Computed values

Q: What does r2SCAN+rVV10 give for Th6PdSb2 [P-62m]?
A: The formation energy is -0.7 eV/atom.

Task: estimate the r2SCAN+U result for Cs2CeInCl6 [Pmmn].
Answer: formation energy -2.2 eV/atom

Task: estimate the r2SCAN+U result for CuMnGaO4 [P4122].
Answer: formation energy -1.7 eV/atom

Task: estimate the r²SCAN result for NpPtGa5 [P4/mmm].
Answer: formation energy -0.6 eV/atom

Q: What does r²SCAN give for Ba3IrC4 [C2/m]?
A: The formation energy is -0.2 eV/atom.

Q: What does r²SCAN give for Nb12Rh3Ir [Pmmm]?
A: The formation energy is -0.4 eV/atom.

Task: estimate the r²SCAN result for Rb2Mo(IO3)6 [R-3].
Answer: formation energy -0.7 eV/atom

Task: estimate the r²SCAN result for Ti3Mo2Co [P4/mmm].
Answer: formation energy -0.1 eV/atom